{"compound": "Ba3TiRuO6", "space_group": "R-3c", "method": "GGA-PBEsol", "B0 [GPa]": 123}
{"compound": "Rb3Ge2Br7", "space_group": "P2_1/c", "method": "r2SCAN+rVV10", "B0 [GPa]": 15}
{"compound": "In2SbTe", "space_group": "R-3m", "method": "r2SCAN+rVV10", "B0 [GPa]": 55}
{"compound": "V2TiMgO8", "space_group": "P-1", "method": "r2SCAN+U", "B0 [GPa]": 139}
{"compound": "PtSiS3", "space_group": "C2/m", "method": "r2SCAN+rVV10", "B0 [GPa]": 30}
{"compound": "Ga3In2ScO9", "space_group": "P6_3cm", "method": "r²SCAN", "B0 [GPa]": 190}
{"compound": "In3AuCs2Te6", "space_group": "C2/c", "method": "r2SCAN+rVV10", "B0 [GPa]": 23}
{"compound": "TiCoB", "space_group": "P-62m", "method": "r²SCAN", "B0 [GPa]": 251}
{"compound": "NbKS2", "space_group": "P6_3/mmc", "method": "r2SCAN+rVV10", "B0 [GPa]": 81}
{"compound": "NiSiSe", "space_group": "Pca2_1", "method": "r2SCAN+rVV10", "B0 [GPa]": 126}
{"compound": "orthorhombic perovskite RuCaO3", "method": "r²SCAN", "B0 [GPa]": 194}
{"compound": "Rh2PtMnO6", "space_group": "R3", "method": "r2SCAN+U", "B0 [GPa]": 216}
{"compound": "Mo2Te3Se", "space_group": "P6_3/mmc", "method": "r2SCAN+rVV10", "B0 [GPa]": 41}
{"compound": "MoNaIO6", "space_group": "P2_12_12", "method": "r2SCAN+rVV10", "B0 [GPa]": 54}
{"compound": "Tl4Ge8S3", "space_group": "P-3m1", "method": "r2SCAN+rVV10", "B0 [GPa]": 39}
{"compound": "Mg2TlSbO6", "space_group": "P-1", "method": "r2SCAN+rVV10", "B0 [GPa]": 132}